DFT results

At the PBEsol on HSE06 geometries level, an aluminum substitutional next to a gallium substitutional in Si (charge -1, spin 1/2, about C3v symmetry, nucleus: Si with 4 Si at 2.35 to 2.36 Å, 3.71 Å from the atom with the most spin, mean of 3 alike) (remark: the isotropic part lacks core polarization) shows a ²⁹Si Fermi contact term of -17.9 MHz and a ²⁹Si dipolar hyperfine coupling T (A∥ = a$_{iso}$ + 2T) of -3.97 MHz.
According to harmonic transition-state theory on r2SCAN+rVV10//rev-vdW-DF2, the reaction Al(acac)(CH3)2* → Al(CH3)2* + acac* on Ru(0001) (acac: acetylacetonate) (remark: the same calculation in rev-vdW-DF2 missed its lab check on barriers; only an estimate, as no saddle converged; further bonds break past the saddle) has a log10 of the backward rate constant in site⁻¹ s⁻¹ at 300 °C and unit coverages of 9.0 and a log₁₀ of the surface reaction probability per collision from the gas phase at 300 °C of 0.0.